We ran rVV10 on Hf2TiN3 in C2/c, #15 (remark: doubtful: it includes the strain energy of another functional's geometry) and found that its formation energy per atom is -1.75 eV atom⁻¹.

When Zn4SnGeSi2N8 in P1, #1 is calculated with PET-OMat-S (machine-learned potential), the formation energy per atom is -0.45 eV atom⁻¹.

We ran PBE on AgAu4Sb in P-6m2 and found that its formation energy per atom is 0.03 eV atom⁻¹.

When HgZnSSe in R3m is calculated with AM05 (remark: doubtful: it includes the strain energy of another functional's geometry), the formation energy per atom is -0.39 eV atom⁻¹.

When Sn2HfNbO6 in Fm-3m, #225 is calculated with MACE-MPA-0 (machine-learned potential), the formation energy per atom is -2.27 eV atom⁻¹.

When K2TaNbO6 in P-31c, #163 is calculated with MACE-MPA-0 (machine-learned potential), the formation energy per atom is -2.68 eV atom⁻¹.

We ran WC on CdHgSTe in Pmm2, #25 (remark: doubtful: it includes the strain energy of another functional's geometry) and found that its formation energy per atom is -0.32 eV atom⁻¹.

When ordered Rb0.5K1.5Se in P6/mmm, #191 is calculated with PBEsol, the formation energy per atom is -0.82 eV atom⁻¹.

We ran rev-vdW-DF2 on WTiSTe3 in P-3m1, #164 and found that its formation energy per atom is -0.52 eV atom⁻¹.

We ran rev-vdW-DF2 on SnGeBi2Te5 in R3m, #160 and found that its formation energy per atom is -0.19 eV atom⁻¹.

When Ti3Cr2N5 in C2/m is calculated with r²SCAN (remark: doubtful: it includes the strain energy of another functional's geometry), the formation energy per atom is -1.47 eV atom⁻¹.

We ran PET-OMat-S (machine-learned potential) on In4Ga4P5As3 in Cm, #8 and found that its formation energy per atom is -0.28 eV atom⁻¹.

When Na3CuH4O4 in Cm is calculated with PBEsol, the formation energy per atom is -1.11 eV atom⁻¹.

When CoAl2 in Cmcm, #63 is calculated with MACE-MPA-0 (machine-learned potential) (remark: doubtful: it relaxed to a cell whose proportions differ from the given one's by over 8%), the formation energy per atom is -0.37 eV atom⁻¹.

When tungsten monophosphide (WP) in P-6m2, #187 is calculated with BLYP, the formation energy per atom is -0.24 eV atom⁻¹.

We ran r²SCAN on AuInSn3 in Cc (remark: doubtful: it includes the strain energy of another functional's geometry) and found that its formation energy per atom is -0.02 eV atom⁻¹.